{"formula": "scheelite-type hafnium germanate(101) slab", "case": "4.4 Å film", "xc": "PBEsol", "EA [eV]": 3.53}
{"formula": "Nb3TeI7", "sg": "P3m1", "case": "freestanding sheet, 2 layers", "xc": "HSE12s", "remark": "doubtful", "EA [eV]": 3.91}
{"formula": "zinc-blende beryllia(110) slab", "case": "13.4 Å film", "xc": "HISS", "EA [eV]": 0.87, "experiment": "BeO (P63mc): electron affinity 1.5 eV"}
{"formula": "ordered Cs0.5K0.5CdP(11-20) slab", "sg": "P-3m1", "case": "8.8 Å film", "xc": "r2SCAN", "EA [eV]": 2.32}
{"formula": "thallous fluoride", "case": "film, in (010) orientation,, about 9 Å thick", "xc": "rVV10", "EA [eV]": 2.93}
{"formula": "KRhSe2(11-20) slab", "sg": "R3m", "case": "7.7 Å film", "xc": "mBEEF", "EA [eV]": 3.18}
{"formula": "cadmium cyanamide(11-20) slab", "sg": "R-3m", "case": "5.3 Å film", "xc": "r2SCAN+D3(BJ)", "EA [eV]": 2.57}
{"formula": "InAl5As6", "sg": "C2", "case": "(100) surface, 6.1 Å film", "xc": "HSE06", "EA [eV]": 4.75}
{"formula": "BeHgS2(100) slab", "sg": "Pna2_1", "case": "12.8 Å film", "xc": "HSE06", "EA [eV]": 3.88}
{"formula": "BaRhO6I(11-20) slab", "sg": "P312", "case": "7.9 Å film", "xc": "LDA", "EA [eV]": 4.74}
{"formula": "Ge2Si(001) slab", "sg": "C2", "case": "12.1 Å film, hydrogen-capped", "xc": "SG4", "EA [eV]": 3.62}
{"formula": "Na2TlNbO4(100) slab", "sg": "I-42m", "case": "5.9 Å film", "xc": "HSE06", "EA [eV]": 2.91}